Computed values

According to HSE06, NaInO4H4 (P1) has a computed band gap of 4.85 eV.